{"formula": "low-density a-InGaZnO4 (ρ = 4.75 g/cm³)", "case": "In atom (neighbours O at 2.03, 2.10, 2.11 and 2.17 Å; nearest metal Zn at 2.95 Å; 2.18 Å from the defect) at an O vacancy (charge +1; the missing O was bonded to 3 In; nearest metals In at 2.2 Å, In at 2.3 Å, In at 3.0 Å, Zn at 3.2 Å and In at 3.7 Å)", "xc": "HSE06 on r²SCAN geometries", "remark": "a learned potential made the glass; this form is never the stable one in HSE06", "net s spin on the atom (in its PAW sphere) [electrons]": 0.056, "net p spin on the atom (in its PAW sphere) [electrons]": 0.029, "net d spin on the atom (in its PAW sphere) [electrons]": 0.007}